Computed values

Formula  System  Functional  Remark  Result
amorphous 2:3:1 indium-gallium-zinc oxide  Zn atom (bonded to 4 O; 3.90 Å from the defect) at interstitial H (charge -1; as a hydroxyl; nearest metals Ga at 2.4 Å, Ga at 2.5 Å, In at 2.6 Å, Ga at 2.8 Å and In at 3.2 Å)  LAK on r2SCAN geometries  such values missed their lab check; a learned potential made the glass; the structure isn't a minimum in HSE06; metals trap two of the electrons, and in HSE06 such forms are almost never as stable as charge +1; the sign means little, as η is near 1  ⁶⁷Zn C_Q 8.1 MHz
Pt(111)/wz-AlN(0001)/Pt(111) heterostructure under short-circuit conditions  8 cation planes thick, fcc Pt strained to fit the film, abrupt single-domain model, with 1 N added for each outermost cation at its top interface  PBEsol with a finer k-mesh on r2SCAN+rVV10 geometries  not checked against measurements; an electrode reconstructed  net energy change on reversing the polarization from down to up -0.60 J/m2
reaction TiCpCl3* → TiCl3* + (Cp)* on Al-terminated γ-TiAl(110) precovered with 7.3 Cl per nm²  1.37 nm² cell  harmonic transition-state theory on rev-vdW-DF2  this method missed its lab check on clean surfaces' barriers; the surface itself rearranges; the layer rearranges into a lower form than its reference; the program warned about an electronic state; counts from the reactant's rearranged layer; the search may have missed a lower arrangement of the layer; may include a further rebuilding of the surface; the layer is metastable; a lower path may have been missed; only an estimate, as no saddle converged; may be too fast, as any rise to the separated fragments isn't counted  log10 of the forward rate constant in s⁻¹ at 200 °C -13.1; log10 of the forward rate constant in s⁻¹ at 300 °C -8.6; log10 of the forward rate constant in s⁻¹ at 400 °C -5.4
m-hafnia  W$_{\mathrm{i}}$, net spin 0 μB at charge 0 and 1 μB at charge -1  HISS  the spin is unsure; a lower electronic state was found; such values missed their lab check  vertical optical transition energy for electron ionization at q = -1 1.87 eV
a-SiO$_2$ (4.1 OH/nm²)  reaction O-SiH2Me* + H2O → O-SiHMe(OH)* + H2 (co-reactant's ligand exchange; following O-H* + SiH3Me → O-SiH2Me* + H2; the grafted Si is bonded to one O of the surface), 1.45 nm² cell  HSE06-D3(BJ)//r2SCAN+rVV10 with a CCSD(T) cluster correction  r2SCAN+rVV10 missed its lab check on barriers; one patch of a glass that a learned potential made  reaction barrier with respect to the adsorbed initial state 1.51 eV; transition state energy E$_{TS}$ referenced to the non-interacting reactants 0.92 eV; activation barrier for the reverse reaction, starting from the adsorbed products 2.17 eV
O-precovered Ru(0001) (0.25 ML, hcp sites, 2×2)  Cl atom (in Cl4W; bonded to W, and to 2 Ru of the surface; Cl-W 2.57 Å, Cl-surface Ru 2.51 to 2.62 Å) of reacted WCl6 (split into Cl4W (on O and Ru) and 2 × Cl (on Ru)), coverage 0.99 per nm²  RPBE ΔSCF on r2SCAN+rVV10 geometries  its lab check passed, but had no case like this; other products may be lower  Cl 2p3/2 core-level binding energy (CLBE, Fermi-level reference, aligned to one measured peak) 198.99 eV
Si(100)-(2×1):H surface (one H per dimer atom) after substitution of Br for H at 3.4 sites/nm²  recoil ejection of SiBr from the surface, kick along the outward normal to the group SiBr as a whole, which has 3 Si-Si bonds to the surface and whose Si lies 2.07 Å below the highest atom, 1.18 nm² cell at 0 K, one trajectory after a recoil of 19.03 eV  r2SCAN molecular dynamics  -  spin magnetic moment within the atom-centered spheres of the SiBr at 72.38 fs into the trajectory 0.00 μB; spin magnetic moment within the atom-centered spheres of the SiBr at 84.34 fs into the trajectory 0.00 μB; spin magnetic moment within the atom-centered spheres of the SiBr at 96.88 fs into the trajectory 0.06 μB; spin magnetic moment within the atom-centered spheres of the SiBr at 109.93 fs into the trajectory 0.06 μB; spin magnetic moment within the atom-centered spheres of the SiBr at 123.13 fs into the trajectory 0.09 μB
a shorted capacitor of wurtzite AlN (0001) between Ru(0001) electrodes  8 cation planes thick, hcp Ru strained to fit the film, abrupt single-domain model, with 1/3 H added for each outermost cation at its top interface, polarized away from the top interface  LDA on r2SCAN+rVV10 geometries  not checked against measurements; includes any change in the interface's reconstruction  ΔE relative to the stoichiometric interface, H$_2$ reference at 0 K, uncorrected 0.03 eV per H added